Simulation summary

| compound | space group | system | method | remark | result |
|---|---|---|---|---|---|
| wurtzite GaN with Er on 16.7% of the cation sites | - | stress-free, one quasi-random Ga40Er8N48 cell, uniform polarization reversal through the layered hexagonal structure | r²SCAN+rVV10 | not checked against measurements | switching barrier 358.7 meV per formula unit; energy of the reversed state relative to the start, with the dopants left in place 2.5 meV per formula unit; spontaneous polarization (half the charge switched along c) 121.6 μC/cm² |
| CuAu-I ordered InGaAs2 | P-4m2 | Ir on Ga's site, net spin 1 μB at charge +1 and 2 μB at charge 0 | r²SCAN + one-dimensional multiphonon theory with HSE06 coupling | the spin is unsure; one charge would lose its carrier to a band; other routes probably dominate; such values missed their lab check badly, and real capture can be far faster | direct multiphonon capture cross-section at 300 K (electron capture at charge +1) 9.9e-23 cm² |
| a 3-atom Au cluster on TiN(111), with a full layer of O in the places of the next N | - | lowest heaped or upright form | r²SCAN+rVV10 | an idealized termination | shortest Au-Au distance within the cluster 2.54 Å; shortest distance to a surface O atom 2.16 Å; net Bader charge on the cluster 0.61 e; net Hirshfeld spin moment on the cluster 0.0 μB; adhesion energy against the free cluster frozen in this shape (positive if bound) 2.28 eV |
| SrMg2Pd | Cmcm | r2SCAN structure, axes a < c < b | DFT-PBEsol | - | ballistic conductance per area (across the (001) plane) 0.542 ×10¹⁵ S/m²; ballistic conductance per area (across the (100) plane) 0.426 ×10¹⁵ S/m²; ballistic conductance per area (across the (010) plane) 0.290 ×10¹⁵ S/m²; ballistic conductance per area (across the (110) plane) 0.435 ×10¹⁵ S/m²; ballistic conductance per area (across the (101) plane) 0.486 ×10¹⁵ S/m²; ballistic conductance per area (across the (011) plane) 0.489 ×10¹⁵ S/m² |
| bare (-111) surface of the monoclinic polymorph of HfO2 | - | ordered monolayer of the alcohol C8H18O (R-OH → RO* + H*, R = octyl, H* on a surface anion), 2.29 molecules per nm², 1 per cell | r²SCAN+rVV10 on rev-vdW-DF2 geometries | not checked against measurements | reaction energy per molecule (from the uncoated surface and the gas, negative if favourable) -2.31 eV |
| a-Ga-Zn-O (cation ratio Ga:Zn = 1:5) | - | O atom (bonded to 4 Zn; 2.76 Å from the defect) at an O vacancy (charge 0; the missing O was bonded to 4 Zn; nearest metals Zn at 1.4 Å, Zn at 1.9 Å, Zn at 1.9 Å, Ga at 3.3 Å and Zn at 3.5 Å) | HSE06 on r²SCAN geometries | such values missed their lab check; a learned potential made the glass | quadrupole coupling C_Q of ¹⁷O -2.71 MHz |
| wurtzite AlN with Zn on 8.33% of the cation sites and Si on 8.33% of the cation sites | - | (0001) film at +1% biaxial strain, one quasi-random Al40Zn4Si4N48 cell, lowest unconstrained path found for polarization reversal in 48 formula units | HSE06 on r²SCAN+rVV10 geometries | - | theoretical band gap (at the transition state) 4.33 eV |
| splitting of the germanium model compound Ge(GeH3)(OH)2-GeH3 at the Ge-Ge bond by the NH2O⁻ anion in water | - | 3 further explicit waters, etchant at 1 mol/L, associative path | PBE0-D3(BJ)/SMD//B3LYP-D4 | this method missed its lab check | Gibbs energy of the reactant complex relative to the separated reactants (25 °C) -7.4 kJ/mol; Gibbs energy of the first intermediate relative to the separated reactants (adduct, 25 °C) 13.2 kJ/mol; Gibbs energy of the second transition state relative to the separated reactants (Ge-Ge breaks, 25 °C) 58.0 kJ/mol; Gibbs energy of the second intermediate relative to the separated reactants (with the bond broken and a new group on the center, 25 °C) 45.4 kJ/mol; Gibbs energy of the third transition state relative to the separated reactants (H transfer, 25 °C) 69.3 kJ/mol; Gibbs energy of the product complex relative to the separated reactants (25 °C) 11.5 kJ/mol |
| thermal ALD of NiSi on Ni/Si-terminated NiSi(111) from Ni(dmap)2, then SiH3N(CH3)2 | - | doses: 10 Pa for 2 s then 100 Pa for 10 s, with 5 s purges, dmap: 1-dimethylamino-2-propoxide | a mean-field microkinetic model on r²SCAN+rVV10//rev-vdW-DF2 (worse than guessing on published processes) | this model missed its lab check; the precursor already loosens a ligand as it lands; the model has no sink for the precursor's carbon, so any that stays limits growth; saturation is unsure, as dense layers rebuild the surface; no growth of NiSi, with solid SiC favoured; that may be false, as this functional puts deposition too far uphill; not yet steady | net Ni growth per cycle (400 °C) 0.0064 atoms/nm²; net Si growth per cycle (400 °C) 0.013 atoms/nm² |
| dissociative electron attachment to gas-phase Al(CF3)Cl forming CF3⁻ and AlCl | - | - | PBE0-D3(BJ)//ωB97X-D3(BJ) | not checked against measurements | thermochemical threshold energy at 0 K -0.21 eV |
| bare ruthenium(0001) | - | reaction HfCp(NMe2)3 → C11H22HfN3* + H* (by C-H scission; HfCp(NMe2)3 = (cyclopentadienyl)tris(dimethylamido)hafnium) at a full inhibitor layer of acetic acid (bound by AcOH → C2H3O2* + ½ H2; 7.6 per nm²), less one molecule per cell,, 1.57 nm² cell | r²SCAN+rVV10 | - | reacting C-H distance at the transition state 2.01 Å; reacting H-Ru distance at the transition state 1.70 Å; reacting C-Ru distance at the transition state 3.65 Å |
| O-site vacancy in 5:1 In:Zn amorphous oxide (cation atomic ratio) | - | 174-atom sample no. 4, Fermi level at the conduction band minimum, against ½O2 | DD-PBE0 | a learned potential made the glass; not checked against measurements | formation energy at the most stable site (charge +2) 1.60 eV; formation energy at the most stable site (charge 0) 2.15 eV |